Calculations on LiICl4 (P4/n) with hybrid DFT (HSE06) yield a theoretical smallest direct gap of 3.56 eV. Calculations on AlPO4 (P-43n) with r2SCAN+rVV10 yield a theoretical smallest direct gap of 6.40 eV. With hybrid DFT (HSE06), we obtain for BePdS₂ (#115) a theoretical smallest direct gap of 1.43 eV. Calculations on ZnAlSbSe (#31) with hybrid DFT (HSE06) yield a theoretical smallest direct gap of 1.64 eV.